1. Co2PdNi(11-20) slab (No. 187), 6.4 Å film: HISS (remark: doubtful: the cells may be in different spin or electronic states, so their differences needn't come from the stated change) work function 4.2 eV
2. La2Ni3Ga2 (No. 11), neutral Ni_Ga, 28-atom cell: r²SCAN density of states within about 0.4 eV of the Fermi level 0.666 states/eV per atom
3. Zn3Ga2Ge3N8 (No. 81), neutral V_Ga (site 2 of 2), 32-atom cell: r²SCAN net spin moment of the cell 3 μB, largest spin moment on one atom 0.453 μB
4. TiPd4Al3 (R-3m): r²SCAN+SOC density of states within about 0.2 eV of the Fermi level 0.476 states/eV per atom
5. Fe5Ge3 (No. 193): optB86b-vdW density of states within about 0.4 eV of the Fermi level 0.977 states/eV per atom, spin polarisation near the Fermi level -54.34 %, largest spin moment on one atom 1.940 μB; vs measured: Fe5Ge3 (B8_2, P63/mmc): ordered moment = 2.4 μB (for Fe, 0 K, 2c site)
6. NbVS5 (No. 11), Ta_V, 1 in 4: r²SCAN+D3(BJ) (remark: doubtful: the cells may be in different spin or electronic states, so their differences needn't come from the stated change) mean distance from the doped site to its 6 nearest neighbours 2.447 Å, change in volume per atom 3.485 %
7. NbCu2Zn3 (No. 123): MACE-MPA-0 (machine-learned potential) (remark: doubtful: it relaxed to a cell whose proportions differ from the given one's by over 8%) shear modulus (Hill average) 51.57 GPa, Young's modulus (Hill average) 137.0 GPa, elastic constant C11 188.7 GPa, elastic constant C12 105.3 GPa, elastic constant C13 119.6 GPa, elastic constant C33 142.1 GPa
8. MgScS2 (No. 166): r²SCAN density of states within about 0.2 eV of the Fermi level 0.425 states/eV per atom, mean Fermi velocity 4.618 10⁵ m/s